Simulation summary

crystal	system	method	remark	²⁵Mg isotropic hyperfine coupling constant [MHz]	²⁵Mg axial hyperfine parameter b (A∥ = a + 2b) [MHz]
B1 magnesia	vacant magnesium site, charge +1, spin 3/2, about C2v symmetry, nucleus: Mg with 6 O at 2.01 to 2.23 Å, 2.23 Å from the atom with the most spin, mean of 3 alike	r²SCAN on HSE06 geometries	HSE06, which gave the structure, may spread the hole too far; the isotropic part lacks core polarization	1.47	-0.21